Simulation summary

Crystal; System; Theory; Remark; Number of broken back bonds in the cell
initially bare diamond(100), with symmetric dimers (2×1), after adsorbing 4.0 HCl per nm²; 1.01 nm² surface cell; r2SCAN+rVV10; r2SCAN+rVV10's magnetism here may be an artefact; 0
initially bare GaN(10-10), after replacing 2 N by 3 O at 2.0 places per nm²; 0.99 nm² surface cell; r2SCAN+rVV10; -; 0